Computed values

1. Nb3GeO6 (space group P6322): optPBE-vdW volume 13 Å³/atom